First-principles data

SrAl4O7 (space group C2/c) by r2SCAN with HSE06 band edges (remark: only lower bounds) → p-type Fermi-level pinning energy relative to the valence band maximum 0.59 eV, n-type pinning energy below the conduction band minimum -0.36 eV
Mg₃PdGa₃(001) (space group C2/m), MgGa termination above Ga by r²SCAN → surface energy 0.85 J m-2
VRh₃ (space group Pm3̄m), rhodium–vanadium anti-site defect pair, charge: 0 by r²SCAN → formation energy of a close antisite pair 1.68 eV
Fe₂AlGe(111) (space group P4/mmm), Fe₂AlGe termination above Fe₂AlGe by r²SCAN → WF 4.40 eV
Cu₂MgSiTe₄ (space group I4̄2m), self-trapped hole (STH) by r2SCAN+rVV10 (remark: no self-trapped carrier was found) → self-trapping energy 0.00 eV
ordered TiGe₁.₅Si₀.₅(110) (space group C222₁), half a layer of Ge termination above half a layer of Ge and 2 Ti by r²SCAN → vertical relaxation of surface germanium (negative towards the centre of the slab) -0.38 Å
cubic Y₂O₃ (space group Ia3̄), O-site S (S_O), growth conditions most conducive to defect formation by r2SCAN with HSE06 band edges (remark: further charges may be stable) → defect formation energy ΔH_D,q (q = +4, E_F = E_V) -3.06 eV, defect formation energy ΔH_D,q (q = +3, E_F = E_V) -1.47 eV, defect formation energy ΔH_D,q (q = +2, E_F = E_V) -1.20 eV, defect formation energy ΔH_D,q (q = 0, E_F = E_V) 2.15 eV
BiTeO4 (space group C2) by r2SCAN with HSE06 band edges → p-type Fermi-level pinning energy relative to the valence band maximum 1.62 eV, n-type pinning energy below the conduction band minimum 1.50 eV